formula & symmetry & system & theory & result \\
\hline
Ni9Au2O13 (001) & Cm & slab: large & learned potential, on a structure that it relaxed and DFT didn't & adsorption energy of H2O predicted by a machine-learned interatomic potential on its own optimized structure, with no DFT optimization -1.50 eV; adsorption energy of NH3 predicted by a machine-learned interatomic potential on its own optimized structure, with no DFT optimization -2.26 eV; adsorption energy of H2O relative to that of NH3 from a machine-learned interatomic potential (geometry optimized with the potential, not with DFT) 0.76 eV \\
KNOF2 & Pnma & - & r²SCAN & electronic contribution to the dielectric constant from r2SCAN 2.26 \\
CuSiO3 & Pmma & - & r2SCAN+rVV10 & E_exf 36.2 meV Å⁻²; exfoliation energy per unit area without the van der Waals term 16.0 meV Å⁻² \\
YAgBr4 (100) & Cmmm & - & r²SCAN & valence band maximum below the vacuum level 6.3 eV \\
Ca23HgSb8(BO3)8 & P3 & - & r2SCANh & heat of formation -2.6 eV per atom \\
MnAs2O6 & P63/mcm & - & r²SCAN & compression modulus 154 GPa \\
RbY3Hf2O9 & P21/m & - & PBEsol & compression modulus 128 GPa \\
CsLi4AlAs2S & Cmce & - & r2SCAN+rVV10 & cell volume per atom 20 A^3/atom \\